First-principles data

Q: What does r2SCAN+rVV10 give for BOF (P3m1)?
A: The V/N is 7.9 Å³ per atom.

Q: What does DFT-r2SCAN give for MoB₃P₅ (P3m1) (spin-unpolarized)?
A: The V/N is 13.2 Å³ per atom.